Simulation summary

## gas-phase reaction Pt(EtCp)Me3 → Pt(EtCp)Me2 + Me
ωB97M(2)//PBE0-D3(BJ) results
remark: not checked against measurements
bond dissociation enthalpy (BDE) at 298 K: 230.4 kJ/mol

## 180° domain wall on the (010) plane of Pca2_1 Hf0.5Zr0.5O2, with the tetragonal pattern kept and the polar layers shifted by half a cell, cations ordered in planes that alternate along c, at +1% biaxial strain across the polar axis
HSE06 on r2SCAN+rVV10 geometries results
remark: not checked against measurements
calculated band gap (of a single domain, on the supercell's k-mesh): 5.6 eV
calculated band gap (with the walls, on the supercell's k-mesh): 5.6 eV
valence band edge relative to the single-domain value: 0.04 eV
ΔEc relative to a single domain: 0.00 eV

## SrHfO3 (perovskite), monodomain P21/m phase under -1% (001) epitaxial strain, pseudocubic axes chosen so that a ≤ b, 0 K, lattice vectors fixed
LDA results
remark: not checked against measurements
avg. static dielectric constant κ: 26.5
static εr perpendicular to the film surface: 29.1
static dielectric constant ε0 in the a direction: 23.9
b-axis static dielectric constant: 26.6
static dielectric constant along c: 29.2

## one N atom replacing one O atom in amorphous In-Zn oxide (In:Zn atomic ratio 2:1), O site, original bond lengths 1.90 Å (Zn), 2.05 Å (In), 2.08 Å (In), Fermi energy at the CBM, relative to ½N2 and ½O2
DD-PBE0 results
remark: a learned potential made the glass; not checked against measurements, and a related check on crystals missed; one site in one model
E_f (q = +1): 4.91 eV